DFT results

| Formula | Symmetry | Case | Theory | Density of states within about 0.4 eV of the Fermi level [states/eV per atom] |
|---|---|---|---|---|
| orthorhombic Ni4GeSi | Pmn21, orthorhombic | Bi atom occupying a Si lattice site, 1 out of 4 | PBEsol | 0.500 |